Simulation summary

[r2SCAN+rVV10] CdIn₂GeAs₄ (I4̄): ρ_calc = 5.59 g/cm³, energy above the convex hull of competing phases = 20 meV atom⁻¹, E_coh = 3.09 eV per atom, density of states at the Fermi level = 0.00 per eV per atom